- zinc-blende InP (F-43m), V on In's site, neutral, 2 unpaired electrons: r2SCAN V off-site displacement Δr 0.01 Å
- C (Fd-3m), V on C's site, charge -1, 2 unpaired electrons: r2SCAN V off-site displacement Δr 0.00 Å
- zinc-blende GaAs (F-43m), V on Ga's site, neutral, 2 unpaired electrons: r2SCAN V off-site displacement Δr 0.00 Å
- diamond-cubic Ge (Fd-3m, no. 227), substitutional vanadium impurity, -1 charge state with 2 unpaired e⁻: r2SCAN V off-site displacement Δr 0.00 Å
- β-Si3N4 (P63/m), V on Si's site, charge -1, 2 unpaired electrons: r2SCAN V off-site displacement Δr 0.14 Å